N on O's site with added H near the interface of amorphous Al2O3 on amorphous InGa3Zn2O8, 6.3 Å into the amorphous InGa3Zn2O8 from interface 1 / HSE06 hybrid DFT (remark: one site in one model; the glass itself may hold the carrier; the passivant doesn't stay bonded at the defect; includes a wider rearrangement of the stack; an unsure charge correction; this method missed its lab check) / (+5/+4) charge transition level above the VBM of amorphous InGa₃Zn₂O₈: 2.63 eV / (+5/0) charge transition level above the VBM of amorphous InGa₃Zn₂O₈: 2.66 eV / (+4/0) charge transition level above the VBM of amorphous InGa₃Zn₂O₈: 2.66 eV
Ga_Hf defect near the interface between amorphous HfO₂ and the amorphous InGa₃Zn₂O₈ beneath it, distance to interface 2 = 5.8 Å, in a-HfO₂, O coordination number 7 / r2SCAN meta-GGA (remark: one site in one model; the glass itself may hold the carrier; includes a wider rearrangement of the stack; involves a charge at which the stack's own anions bond to each other; the same calculation in HSE06 missed its lab check) / (+1/-1) charge transition level above the VBM of amorphous InGa₃Zn₂O₈: 0.17 eV